DFT results

Within r2SCAN, a sheet of Hf2ZrS4Se2 in C2/m (2 layers) is found to have a computed direct band gap of 1.250 eV. A 2D sheet of monoclinic HfSeTe in P2/m (1L) was studied in HSEsol (remark: doubtful: the step to a band edge, which was taken from another method's bands, may not hold here), where its computed bandgap equals 0.0 eV. A 2D sheet of 3R-Nb₂CS₂ (1L) was studied in optB88-vdW, where its E_vac − EF equals 5.7 eV. orthorhombic GaAl₂PAs₂(010) surface in Imm2 (film 6.0 angstroms in thickness) was studied in PBE, where its E_vac − E_VBM equals 5.4 eV.